Simulation summary

HSE06 predicts that orthorhombic GaCd2AgS4 [#31] has a theoretical band gap of 2.22 eV. Experimentally, it has an optical gap of 2.15 eV (orthorhombic, 300 K). r2SCAN predicts that L12 NiPt3 [Pm-3m] has an atomic volume of 14.3 Å^3/atom. rSCAN predicts that Ba2AlAu [P3m1] has a DOS within ~0.2 eV of E_F of 1.094 states/eV per atom and a Fermi velocity averaged over the Fermi surface of 2.613 10⁵ m/s. r2SCAN gives tetragonal Al3Cu3NbTa [#99] (biaxially strained by +1.5% in the (001) plane) a DOS within ~0.2 eV of E_F of 0.502 states/eV per atom, a strain energy per atom of 4.233 meV/atom and an average of the two in-plane principal stresses (tension taken as positive) of 3.007 GPa.